r2SCAN predicts that IrRb₂Cl₂Br₄ [I4/mmm] has a D_calc of 4.586 g/cm³, a mean nearest-neighbour (NN) spacing of 2.694 Å, an a-axis length of 7.282 Å, a unit-cell edge length c of 10.29 Å and a mean distance d_avg of the 12 nearest atoms from the Rb site of 3.643 Å.
r2SCAN gives Li₃AsSSe₃ [Cc] a D_calc of 3.923 g/cm³, a mean nearest-neighbour (NN) spacing of 2.459 Å, an a-axis length of 8.824 Å, a b-axis length of 6.654 Å, a unit-cell edge length c of 10.52 Å and a β angle of the conventional unit cell of 90.11 degrees.
r2SCAN predicts that In₂NiIr₂Ti₃Si [Ama2] has a D_calc of 9.994 g/cm³, a mean nearest-neighbour (NN) spacing of 2.549 Å, an a-axis length of 6.111 Å, a b-axis length of 12.65 Å and a unit-cell edge length c of 7.260 Å.
PBEsol predicts that MnFe5In4 [P4/mmm] has a D_calc of 9.072 g/cm³, a mean nearest-neighbour (NN) spacing of 2.604 Å, an a-axis length of 3.057 Å, a unit-cell edge length c of 15.54 Å and an average first-shell bond length around the In site of 2.815 Å.
r2SCAN gives TaYN₂ [P3m1] (P3m1 ordered phase, 25% dissimilar pairs) a D_calc of 10.05 g/cm³, a mean nearest-neighbour (NN) spacing of 2.262 Å, an a-axis length of 3.227 Å and a unit-cell edge length c of 21.84 Å.
r2SCAN predicts that IrCoRuNb [F-43m] has a D_calc of 12.73 g/cm³, a mean nearest-neighbour (NN) spacing of 2.662 Å, an a-axis length of 6.147 Å and a mean distance d_avg of the 8 nearest atoms from the Ir site of 2.662 Å.
r2SCAN predicts that CuV₅C₂ [Immm] has a D_calc of 6.398 g/cm³, a mean nearest-neighbour (NN) spacing of 2.148 Å, an a-axis length of 3.089 Å, a b-axis length of 5.301 Å, a unit-cell edge length c of 10.85 Å and a mean distance d_avg of the 10 nearest atoms from the Cu site of 2.633 Å.
r2SCAN predicts that Ga₂Fe₃Si₄ [Cmcm] has a D_calc of 6.311 g/cm³, a mean nearest-neighbour (NN) spacing of 2.360 Å, an a-axis length of 3.597 Å, a b-axis length of 12.18 Å, a unit-cell edge length c of 10.07 Å and a mean distance d_avg of the 11 nearest atoms from the Ga site of 2.627 Å.